DFT results

HSE06 (VASP, unrelaxed) run on In-doped a-Ti0.50(Si,Ge)0.50/Si0.5Ge0.5 contact stack (wide sample 3, dopant occupying Ge site 17 in the film, next to 5 Ti, 1 Ge and 3 Si) finished: bulk-to-site segregation energy = 0.0895 eV, electron Schottky barrier shift Δφ_Bn = -0.00321 eV
PET-MAD (a learned potential) run on (11-24) grain boundary in ruthenium with sulfur replacing the host atom at the compressed site finished: segregation energy normalized by the number of defects = -0.601 eV, E_GB = 1.40 J m-2, grain-boundary free volume = 0.685 Å
the mean of r2SCAN and BEEF-vdW run on O/Al(1 ML)/Rh/Al(111) system subjected to +2% strain finished: adsorption energy of atomic oxygen at 1/4 monolayer coverage = -4.38 eV, E_ads(O) from 1/4 to 1/2 ML = -4.58 eV, E_ads(O) from 1/2 to 1 ML = -5.30 eV, work function shift at 1/4 ML coverage = 0.31 eV, out-of-plane O vibration frequency at 1/4 monolayer = 439 cm^-1, energy change ΔE for reversing the order of the top two layers beneath an oxygen adlayer = 2.3 eV atom⁻¹
r2SCAN meta-GGA run on Σ5(310) Mo grain boundary with S at both interstitial site 1 and the tight substitutional site finished: segregation energy normalized by the number of defects = -2.14 eV, grain-boundary free volume = 1.78 Å, specific resistance AR = 1.597 fΩ m²
CCSD(T) at the basis limit run on insertion of SiF2 into the H3Si–I bond finished: binding energy of the pre-reaction complex = 11.84 kJ mol⁻¹, activation barrier for insertion = 59.06 kJ mol⁻¹, energy of reaction = -133.46 kJ mol⁻¹
PET-MAD (a learned potential) run on S migration along Si²⁺-O-Si⁴⁺ at the Si(001)/SiO2 interface (model A, across site 29, Si-O-Si angle 171°) finished: formation energy with the atom's chemical potential taken in crystalline Si = 1.89 eV, E_m = 0.766 eV
r2SCAN meta-GGA run on selenium atom replacing silicon at film site 3, with 6 titanium and 1 silicon neighbours, in wide sample 8 of an amorphous Ti0.50Si0.50 contact to silicon finished: dopant-induced volume change = 2.29 Å³, residual energy following removal of the dopant impurity = 0.00016 eV, absolute residual volume change after dopant removal = 0.31 Å³
PET-MAD (a learned potential) run on Cu Σ3(112) GB with S interstitials at sites 1 and 2 in a 2× supercell finished: segregation energy normalized by the number of defects = -0.356 eV, E_GB = 0.291 J m-2, grain-boundary free volume = 1.38 Å
PET-MAD (a learned potential) run on (11-21) grain boundary in ruthenium with oxygen occupying interstitial position 1 finished: segregation energy normalized by the number of defects = -0.647 eV, E_GB = 0.187 J m-2, grain-boundary free volume = 0.394 Å
PET-MAD (a learned potential) run on Ir Σ3(111) with substitutional F at one expanded GB site in a cell of 2 times the boundary area finished: segregation energy normalized by the number of defects = -1.07 eV, grain-boundary free volume = 1.01 Å
r2SCAN (VASP, on a learned potential's structure) run on C hopping along NH(for O)-Si⁴⁺-O at a Si(001)/SiO2 interface, model A (around 4: Si-O-Si 126° and 162°) at +4.0% strain finished: reaction energy of the hop = 2.10 eV, E_m = 3.40 eV
the mean of r2SCAN and BEEF-vdW run on oxygen on the (110) face of niobium after a 3-langmuir dose of O2 at 350 K finished: differential adsorption energy ΔE_diff of the last O adatoms = -4.75 eV, average adsorption energy per O atom = -4.79 eV